When the [Ni(C3H4N2)3(H2O)3]2+ cation in aqueous media (octahedral, triplet, ligand bound by 3 ring N, protonated at ring N ×3; ligand, in any protonation state: imidazole) is calculated with ωB97M-V/SMD//B3LYP-D4 with no outer waters, the Ni charge in Knizia's intrinsic atomic orbital scheme is 1.35 e, the mean intrinsic atomic orbital charge per imidazole ligand is 0.13 e, the average net charge per water ligand from IAO population analysis is 0.08 e, the partial charge on the most positive H atom from intrinsic atomic orbital analysis is 0.427 e and the integrated spin density on Ni is 1.74.